First-principles data

Task: estimate the r2SCAN on r2SCAN+rVV10 geometries result for a surface Ru atom (bonded to H and 9 Ru, and to C of the adsorbate; 1.2 Å below the adsorbate-free surface's top heavy atom) beside intact adsorbed CH3 on Ru(0001), with a quarter layer of O in hcp hollows (2×2) (coverage 0.99 per nm²).
Answer: ground-state q_Bader(Ru) 0.08 e and final-state partial charge on Ru from Bader analysis, including the charge of the core hole -0.21 e